Calculated properties

According to r2SCAN+rVV10 shifted to the HSE06 gap, orthorhombic Sr$_{4}$P$_{2}$O (Cmce) has a refractive index in the long-wavelength limit of 2.50, a high-frequency dielectric constant of 6.24, a n at 589 nm of 2.93, an optical birefringence (λ → ∞) of 0.100, a Δn at 589 nm of 0.382 and a direct-transition absorption onset at α = 1 × 10⁴ cm⁻¹ of 2.08 eV. At the r2SCAN shifted to the HSE06 gap level, Ra2AcRuO6 (R-3) shows a refractive index in the long-wavelength limit of 2.22, a high-frequency dielectric constant of 4.92, a n at 589 nm of 2.33, an optical birefringence (λ → ∞) of 0.021, a Δn at 589 nm of 0.037 and a direct-transition absorption onset at α = 1 × 10⁴ cm⁻¹ of 3.01 eV. At the r2SCAN shifted to the HSE06 gap level, monoclinic Ag$_{3}$PtRh$_{3}$O$_{8}$ (C2/m) shows a refractive index in the long-wavelength limit of 2.62, a high-frequency dielectric constant of 6.87, a n at 589 nm of 2.94, an optical birefringence (λ → ∞) of 0.173, a Δn at 589 nm of 0.186 and a direct-transition absorption onset at α = 1 × 10⁴ cm⁻¹ of 2.28 eV. According to r2SCAN+rVV10 shifted to the HSE06 gap, Bi2AlS4Br (C2/m) has a refractive index in the long-wavelength limit of 2.89, a high-frequency dielectric constant of 8.34, a n at 589 nm of 3.17, an optical birefringence (λ → ∞) of 0.221, a Δn at 589 nm of 0.266 and a direct-transition absorption onset at α = 1 × 10⁴ cm⁻¹ of 2.75 eV. At the r2SCAN shifted to the HSE06 gap level, orthorhombic K$_{2}$BiMoO$_{4}$(PO$_{4}$) (Ibca) shows a refractive index in the long-wavelength limit of 1.82, a high-frequency dielectric constant of 3.30, a n at 589 nm of 1.86, an optical birefringence (λ → ∞) of 0.032, a Δn at 589 nm of 0.033 and a V$_{d}$ of 30. According to r2SCAN shifted to the HSE06 gap, rhombohedral Ra$_{3}$Y$_{4}$O$_{9}$ (R32) has a refractive index in the long-wavelength limit of 1.96, a high-frequency dielectric constant of 3.84, a n at 589 nm of 2.00, an optical birefringence (λ → ∞) of 0.048, a Δn at 589 nm of 0.055 and a V$_{d}$ of 35. At the r2SCAN shifted to the HSE06 gap level, NaV2AsO8 (C2/m) shows a refractive index in the long-wavelength limit of 1.96, a high-frequency dielectric constant of 3.84, a n at 589 nm of 2.01, an optical birefringence (λ → ∞) of 0.109, a Δn at 589 nm of 0.114 and a V$_{d}$ of 25. At the r2SCAN shifted to the HSE06 gap level, monoclinic CsUBS$_{4}$ (P2$_{1}$/m) shows a refractive index in the long-wavelength limit of 2.29, a high-frequency dielectric constant of 5.23, a n at 589 nm of 2.51, an optical birefringence (λ → ∞) of 0.180, a Δn at 589 nm of 0.334 and a direct-transition absorption onset at α = 1 × 10⁴ cm⁻¹ of 2.14 eV. At the r2SCAN+rVV10 shifted to the HSE06 gap level, Cm2PoS2 (P-3m1) shows a refractive index in the long-wavelength limit of 2.78, a high-frequency dielectric constant of 7.72, a n at 589 nm of 3.04, an optical birefringence (λ → ∞) of 0.002, a Δn at 589 nm of 0.010 and a direct-transition absorption onset at α = 1 × 10⁴ cm⁻¹ of 2.88 eV. According to r2SCAN shifted to the HSE06 gap, Bi3O4F (P2/c) has a refractive index in the long-wavelength limit of 2.13, a high-frequency dielectric constant of 4.54, a n at 589 nm of 2.21, an optical birefringence (λ → ∞) of 0.069, a Δn at 589 nm of 0.079 and a V$_{d}$ of 20. At the r2SCAN shifted to the HSE06 gap level, tetragonal NbTcO$_{4}$ (I4$_{1}$md) shows a refractive index in the long-wavelength limit of 2.97, a high-frequency dielectric constant of 8.82, a n at 589 nm of 3.84, an optical birefringence (λ → ∞) of 0.190, a Δn at 589 nm of 0.358 and a direct-transition absorption onset at α = 1 × 10⁴ cm⁻¹ of 2.06 eV. According to r2SCAN shifted to the HSE06 gap, BiAlO3 (P21/c) has a refractive index in the long-wavelength limit of 2.04, a high-frequency dielectric constant of 4.17, a n at 589 nm of 2.10, an optical birefringence (λ → ∞) of 0.095, a Δn at 589 nm of 0.107 and a V$_{d}$ of 26. According to r2SCAN shifted to the HSE06 gap, triclinic YSc$_{3}$(BO$_{3}$)$_{4}$ (P$\bar{1}$) has a refractive index in the long-wavelength limit of 1.80, a high-frequency dielectric constant of 3.24, a n at 589 nm of 1.82, an optical birefringence (λ → ∞) of 0.065, a Δn at 589 nm of 0.067 and a V$_{d}$ of 54. At the r2SCAN+U shifted to the HSE06 gap level, orthorhombic Na$_{2}$NiRhF$_{8}$ (Cmmm) shows a refractive index in the long-wavelength limit of 1.63, a high-frequency dielectric constant of 2.66, a n at 589 nm of 1.60, an optical birefringence (λ → ∞) of 0.099, a Δn at 589 nm of 0.058 and a direct-transition absorption onset at α = 1 × 10⁴ cm⁻¹ of 1.51 eV. At the r2SCAN+rVV10 shifted to the HSE06 gap level, orthorhombic BaCaPb$_{2}$Cl$_{8}$ (Pmmm) shows a refractive index in the long-wavelength limit of 1.93, a high-frequency dielectric constant of 3.71, a n at 589 nm of 1.98, an optical birefringence (λ → ∞) of 0.006, a Δn at 589 nm of 0.007 and a V$_{d}$ of 26. According to r2SCAN shifted to the HSE06 gap, antifluorite lithium selenide has a refractive index in the long-wavelength limit of 2.03, a high-frequency dielectric constant of 4.13, a n at 589 nm of 2.10, a V$_{d}$ of 21, a direct-transition absorption onset at α = 1 × 10⁴ cm⁻¹ of 4.41 eV and a computed onset energy in excess of the band gap E$_{g}$ of 0.59 eV. According to r2SCAN shifted to the HSE06 gap, rhombohedral Na$_{3}$Ca$_{3}$OsO$_{8}$ (R$\bar{3}$m) has a refractive index in the long-wavelength limit of 2.40, a high-frequency dielectric constant of 5.77, a n at 589 nm of 2.28, an optical birefringence (λ → ∞) of 0.431, a Δn at 589 nm of 0.112 and a direct-transition absorption onset at α = 1 × 10⁴ cm⁻¹ of 1.28 eV. At the r2SCAN shifted to the HSE06 gap level, rhombohedral K$_{6}$TeO$_{6}$ (R$\bar{3}$) shows a refractive index in the long-wavelength limit of 1.69, a high-frequency dielectric constant of 2.85, a n at 589 nm of 1.72, an optical birefringence (λ → ∞) of 0.024, a Δn at 589 nm of 0.029 and a V$_{d}$ of 29. According to r2SCAN+rVV10 shifted to the HSE06 gap, orthorhombic Ac$_{2}$NI$_{2}$Cl (Ibam) has a refractive index in the long-wavelength limit of 2.21, a high-frequency dielectric constant of 4.90, a n at 589 nm of 2.29, an optical birefringence (λ → ∞) of 0.041, a Δn at 589 nm of 0.047 and a V$_{d}$ of 22. At the r2SCAN+rVV10 shifted to the HSE06 gap level, monoclinic RbIn$_{5}$Br$_{6}$ (C2/m) shows a refractive index in the long-wavelength limit of 2.28, a high-frequency dielectric constant of 5.21, a n at 589 nm of 2.56, an optical birefringence (λ → ∞) of 0.017, a Δn at 589 nm of 0.033 and a direct-transition absorption onset at α = 1 × 10⁴ cm⁻¹ of 2.24 eV. At the r2SCAN shifted to the HSE06 gap level, CaLaCuS3 (Pnma) shows a refractive index in the long-wavelength limit of 2.58, a high-frequency dielectric constant of 6.64, a n at 589 nm of 2.85, an optical birefringence (λ → ∞) of 0.026, a Δn at 589 nm of 0.132 and a direct-transition absorption onset at α = 1 × 10⁴ cm⁻¹ of 2.22 eV. At the r2SCAN+rVV10 shifted to the HSE06 gap level, trigonal RbBaDyBr$_{6}$ (P$\bar{3}$1c) shows a refractive index in the long-wavelength limit of 1.72, a high-frequency dielectric constant of 2.94, a n at 589 nm of 1.75, an optical birefringence (λ → ∞) of 0.023, a Δn at 589 nm of 0.025 and a V$_{d}$ of 32. According to r2SCAN+rVV10 shifted to the HSE06 gap, CsCl-type thallium iodide has a refractive index in the long-wavelength limit of 2.57, a high-frequency dielectric constant of 6.59, a n at 589 nm of 2.80, a direct-transition absorption onset at α = 1 × 10⁴ cm⁻¹ of 2.64 eV, a computed onset energy in excess of the band gap E$_{g}$ of 0.43 eV and a direct-transition absorption onset at α = 10 × 10⁴ cm⁻¹ of 3.17 eV. Measurements on TlI (Pm-3m) find a refractive index of 2.78 (cubic, at 589 nm). Measurements on TlI (Cmcm) find an electronic permittivity of 7.7 (square of refractive index, labelled sodium D line). According to r2SCAN+U+rVV10 shifted to the HSE06 gap, trigonal RbVSbI$_{6}$ (P312) has a refractive index in the long-wavelength limit of 2.22, a high-frequency dielectric constant of 4.94, a n at 589 nm of 2.42, an optical birefringence (λ → ∞) of 0.097, a Δn at 589 nm of 0.146 and a V$_{d}$ of 6.8.